DFT results

PBE0-D3(BJ)/SMD//B3LYP-D4 with 12 explicit outer waters predicts that the aqueous-phase ligand substitution [Sr(H2O)9]²⁺ + C4H4O6²⁻ → [Sr(C4H4O6)(H2O)6] + 3 H2O (ligand, in any protonation state: L-tartrate) (remark: the same calculation in ωB97M-V/SMD missed its lab check; the method's mean absolute error on like measurements is 2.2 log units) has a binding constant expressed as log10 K at 25 °C of 2.4.

r²SCAN-D4/SMD//B3LYP-D4 with 12 explicit outer waters predicts that the aqueous equilibrium [Zn(H2O)6]²⁺ + C2H4O7P2⁴⁻ ⇌ [Zn(C2H4O7P2)(H2O)4]²⁻ + 2 H2O (ligand, in any protonation state: 1-hydroxyethane-1,1-diphosphonate) (remark: the same calculation in ωB97M-V/SMD missed its lab check; the method's mean absolute error on like measurements is 1.9 log units) has a binding constant expressed as log10 K at 25 °C of 16.7.

PBE0-D3(BJ)/SMD//B3LYP-D4 with 12 explicit outer waters gives the aqueous equilibrium [Zr(H2O)8]⁴⁺ + F⁻ ⇌ [ZrF(H2O)7]³⁺ + H2O (remark: the same calculation in ωB97M-V/SMD missed its lab check; the method's mean absolute error on like measurements is 2.2 log units) a binding constant expressed as log10 K at 25 °C of 10.0.

ωB97M-V/C-PCM//B3LYP-D4 with no outer waters predicts that the complexation reaction [Ni(HO2)2(H2O)4] + HO2⁻ → [Ni(HO2)3(H2O)3]⁻ + H2O in water (ligand, in any protonation state: peroxide) (remark: the same calculation in ωB97M-V/SMD missed its lab check) has a binding constant expressed as log10 K at 25 °C of 11.6.

PBE0-D3(BJ)/SMD//B3LYP-D4 with 12 explicit outer waters gives the aqueous equilibrium [Mn(NH3)3(H2O)3]²⁺ + NH3 ⇌ [Mn(NH3)4(H2O)2]²⁺ + H2O (remark: the same calculation in ωB97M-V/SMD missed its lab check; the method's mean absolute error on like measurements is 2.2 log units) a binding constant expressed as log10 K at 25 °C of 1.8.

ωB97M-V/C-PCM//B3LYP-D4 with no outer waters gives the aqueous equilibrium [Fe(CN)3(H2O)3]⁻ + CN⁻ ⇌ [Fe(CN)4(H2O)2]²⁻ + H2O (ligand, in any protonation state: cyanide) (remark: the same calculation in ωB97M-V/SMD missed its lab check; a species may have a lower form) a binding constant expressed as log10 K at 25 °C of 3.0.

PBE0-D3(BJ)/SMD//B3LYP-D4 with 12 explicit outer waters gives the ligand-exchange reaction [Ag(H2O)4]⁺ + C2H7NO → [Ag(C2H7NO)(H2O)]⁺ + 3 H2O in aqueous solution (ligand, in any protonation state: ethanolamine) (remark: the same calculation in ωB97M-V/SMD missed its lab check; the method's mean absolute error on like measurements is 2.2 log units) a binding constant expressed as log10 K at 25 °C of 4.2.

ωB97M-V/SMD//B3LYP-D4 with 12 explicit outer waters gives the aqueous-phase ligand exchange [Ni(C2O4)(H2O)4] + C2O4²⁻ → [Ni(C2O4)2(H2O)2]²⁻ + 2 H2O (ligand, in any protonation state: oxalate) (remark: this method missed its lab check; the method's mean absolute error on like measurements is 1.8 log units) a binding constant expressed as log10 K at 25 °C of 4.0 and a ΔG°_rxn(25 °C) of -23.1 kJ/mol.

r²SCAN-D4/SMD//B3LYP-D4 with no outer waters gives the reaction of [CoCl2(H2O)4]⁺ with Cl⁻ in water to give dissolved [CoCl3(H2O)3] and H2O (remark: the same calculation in ωB97M-V/SMD missed its lab check; the method's mean absolute error on like measurements is 8.8 log units; a closed shell was kept, though an open one is lower) a binding constant expressed as log10 K at 25 °C of 10.3.

ωB97M-V/SMD//B3LYP-D4 with 12 explicit outer waters predicts that the solution-phase equilibrium C2H7NO + [Cu(H2O)6]²⁺ ⇌ [Cu(C2H7NO)(H2O)4]²⁺ + 2 H2O (solvent: water) (ligand, in any protonation state: ethanolamine) (remark: this method missed its lab check; the method's mean absolute error on like measurements is 1.8 log units) has a binding constant expressed as log10 K at 25 °C of 7.7 and a ΔG°_rxn(25 °C) of -44.0 kJ/mol.

ωB97M-V/SMD//B3LYP-D4 with 12 explicit outer waters predicts that NH3 binding to [Cr(H2O)6]³⁺ in water (giving [Cr(NH3)(H2O)5]³⁺ + H2O) (remark: this method missed its lab check; the method's mean absolute error on like measurements is 1.8 log units) has a binding constant expressed as log10 K at 25 °C of 6.4 and a ΔG°_rxn(25 °C) of -36.5 kJ/mol.

LC-ωPBE-D3(BJ)/SMD//B3LYP-D4 with no outer waters gives the aqueous equilibrium [CeCl(H2O)7]²⁺ + Cl⁻ ⇌ [CeCl2(H2O)7]⁺ (remark: the same calculation in ωB97M-V/SMD missed its lab check; the method's mean absolute error on like measurements is 8.8 log units) a binding constant expressed as log10 K at 25 °C of 3.3.

DLPNO-CCSD(T)/CBS//B3LYP-D4 plus ωB97M-V/SMD solvation with no outer waters predicts that Cl⁻ binding to [Al(H2O)6]³⁺ in water to give [AlCl(H2O)5]²⁺ and H2O (remark: the same calculation in ωB97M-V/SMD missed its lab check; the method's mean absolute error on like measurements is 9.5 log units) has a binding constant expressed as log10 K at 25 °C of 8.0.

LC-ωPBE-D3(BJ)/SMD//B3LYP-D4 with no outer waters predicts that the reaction of [CrCl2(H2O)4]⁺ with Cl⁻ in water to give dissolved [CrCl3(H2O)3] and H2O (remark: the same calculation in ωB97M-V/SMD missed its lab check; the method's mean absolute error on like measurements is 8.8 log units) has a binding constant expressed as log10 K at 25 °C of 8.6.

r²SCAN-D4/SMD//B3LYP-D4 with 12 explicit outer waters predicts that the solution equilibrium [Ga(H2O)6]^3+ + C3H10N2 <=> [Ga(C3H10N2)(H2O)4]^3+ + 2 H2O with water as the solvent (ligand, in any protonation state: 1,3-diaminopropane) (remark: the same calculation in ωB97M-V/SMD missed its lab check; the method's mean absolute error on like measurements is 1.9 log units) has a binding constant expressed as log10 K at 25 °C of 9.4.

r²SCAN-D4/SMD//B3LYP-D4 with 12 explicit outer waters predicts that the conversion of aqueous [Co(H2O)6]²⁺ to [Co(NCS)(H2O)5]⁺ by uptake of NCS⁻ and loss of H2O (ligand, in any protonation state: thiocyanate) (remark: the same calculation in ωB97M-V/SMD missed its lab check; the method's mean absolute error on like measurements is 1.9 log units) has a binding constant expressed as log10 K at 25 °C of 5.0.

PBE0-D3(BJ)/SMD//B3LYP-D4 with no outer waters predicts that the aqueous equilibrium [AuCl2]⁻ + Cl⁻ ⇌ [AuCl3]²⁻ (remark: the same calculation in ωB97M-V/SMD missed its lab check; the method's mean absolute error on like measurements is 8.8 log units) has a binding constant expressed as log10 K at 25 °C of -10.8.

ωB97M-V/C-PCM//B3LYP-D4 with no outer waters gives the aqueous equilibrium [Pd(NH3)2(H2O)2]²⁺ + NH3 ⇌ [Pd(NH3)3(H2O)]²⁺ + H2O (remark: the same calculation in ωB97M-V/SMD missed its lab check) a binding constant expressed as log10 K at 25 °C of 12.2.

ωB97M-V/C-PCM//B3LYP-D4 with no outer waters gives the conversion of aqueous [Cu(H2O)6]²⁺ to [Cu(C5H7O2)(H2O)4]⁺ with uptake of one C5H7O2⁻ and loss of 2 H2O (ligand, in any protonation state: acetylacetonate) (remark: the same calculation in ωB97M-V/SMD missed its lab check) a binding constant expressed as log10 K at 25 °C of 25.4.

ωB97M-V/C-PCM//B3LYP-D4 with no outer waters predicts that the conversion of aqueous [Ni(H2O)6]²⁺ to [Ni(C5HF6O2)(H2O)4]⁺ with uptake of one C5HF6O2⁻ and loss of 2 H2O (ligand, in any protonation state: hexafluoroacetylacetonate) (remark: the same calculation in ωB97M-V/SMD missed its lab check) has a binding constant expressed as log10 K at 25 °C of 11.3.

ωB97M-V/SMD//B3LYP-D4 with no outer waters gives the aqueous equilibrium [Ni(H2O)6]²⁺ + C5H5N ⇌ [Ni(C5H5N)(H2O)5]²⁺ + H2O (ligand, in any protonation state: pyridine) (remark: this method missed its lab check; the method's mean absolute error on like measurements is 8.1 log units) a binding constant expressed as log10 K at 25 °C of 3.3 and a ΔG°_rxn(25 °C) of -18.8 kJ/mol.

r²SCAN-D4/SMD//B3LYP-D4 with 12 explicit outer waters predicts that the solution-phase equilibrium SO4²⁻ + [Hg(H2O)6]²⁺ ⇌ [Hg(SO4)(H2O)5]⁰ + H2O (solvent: water) (ligand, in any protonation state: sulfate) (remark: the same calculation in ωB97M-V/SMD missed its lab check; the method's mean absolute error on like measurements is 1.9 log units) has a binding constant expressed as log10 K at 25 °C of 2.3.

r²SCAN-D4/SMD//B3LYP-D4 with no outer waters gives the ligand-exchange reaction [Ag(H2O)5]⁺ + C2H7NO → [Ag(C2H7NO)(H2O)]⁺ + 4 H2O in aqueous solution (ligand, in any protonation state: ethanolamine) (remark: the same calculation in ωB97M-V/SMD missed its lab check; the method's mean absolute error on like measurements is 8.8 log units; a structure keeps a stray imaginary mode) a binding constant expressed as log10 K at 25 °C of 8.3.

DLPNO-CCSD(T)/CBS//B3LYP-D4 plus ωB97M-V/SMD solvation with no outer waters gives the aqueous ligand exchange [GaF(H2O)5]²⁺ + F⁻ → [GaF2(H2O)4]⁺ + H2O (remark: the same calculation in ωB97M-V/SMD missed its lab check; the method's mean absolute error on like measurements is 9.5 log units) a binding constant expressed as log10 K at 25 °C of 24.6.